| crystal | case | theory | remark | O K-edge absorption onset at a cross section of 0.25 Mb [eV] | absorption-weighted mean photon energy ⟨E⟩ at the O K edge from 528 to 548 eV [eV] | 1st peak energy in O K-XANES (of 5 peaks) [eV] | absorption peak position E_peak at the O K edge (peak 2 of 5) [eV] | energy position of peak 3 of 5 in the O K-edge absorption spectrum [eV] | O K-edge NEXAFS peak position (4th of 5) [eV] |
|---|---|---|---|---|---|---|---|---|---|
| amorphous InGaZnO_x (In/Ga/Zn molar ratio 2/1/1) | O atom (neighbours Ga at 1.85 Å (which has 3 O), Zn at 1.93 Å (5 O), In at 2.07 Å (5 O); 2.33 Å from the defect) at an O vacancy (charge 0; the missing O was bonded to 1 In and 2 Ga; nearest metals Ga at 1.1 Å, Ga at 1.7 Å, In at 2.6 Å, In at 3.0 Å and Zn at 3.3 Å), spectrum broadened by 1 eV, photon energies calibrated using the experimental ZnO peak | LAK with a full core hole on r²SCAN geometries | such values missed their lab check; a learned potential made the glass | 530.78 | 538.96 | 531.4 | 534.6 | 537.1 | 539.3 |